Computed values

With rev-vdW-DF2, we obtain for the reaction MoO2Cl2* → MoOCl2* + O* on Mo(110) precovered with 3.6 CH3 per nm² (1.12 nm² cell) (remark: this method missed its lab check on clean surfaces' barriers) an intrinsic activation energy of the surface step, from the adsorbed reactant of 0.14 eV.
With RPBE//rev-vdW-DF2, we obtain for the reaction Rh(CH2CHCHCH2)(Cp)* → Rh(CH2CHCHCH)(Cp)* + H* on Rh(100) (remark: an adsorbate's ring lies on the surface, and has nearly left its metal; it probably has a faster way to split) an intrinsic activation energy of the surface step, from the adsorbed reactant of 0.61 eV.